* ilmenite NaSbO3 in R-3: GGA-PBE density 4.693 g/cm³, mean distance to the nearest neighbour 2.081 Å, lattice constant a 5.389 Å, lattice constant c 16.27 Å, mean distance from the Na site to its 3 nearest neighbours 2.346 Å [measured: density = 4.82 g/cm³ (brizziite, specific gravity), a = 5.33, c = 15.98 Å (E2_2 (ilmenite type))]